Within r2SCAN on HSE06 geometries, a nitrogen atom occupying an oxygen lattice site (N_O) in alpha-Al2O3 (charge 0, spin 1/2, about C2 symmetry, nucleus: Al with 5 O at 1.86 to 2.00 Å and 1 N at 1.89 Å, 1.89 Å from the atom with the most spin, mean of 2 alike) is found to have a ²⁷Al CQ of -5.77 MHz and an atomic spin population (Voronoi partitioning) of 0.001 electrons.

Within HSE06, a phosphorus atom occupying a nitrogen lattice site (P_N) in AlN (charge +1, spin 1/2, about C3v symmetry, nucleus: Al with 4 N at 1.90 to 1.91 Å, 3.1 Å from the atom with the most spin) is found to have a ²⁷Al CQ of 1.10 MHz, an asymmetry parameter η of 0.00, an atomic spin population (Voronoi partitioning) of 0.002 electrons, a s-projected spin magnetization within the atom's PAW sphere of 0.001 electrons and a p-orbital spin population in the atom's PAW sphere of -0.002 electrons.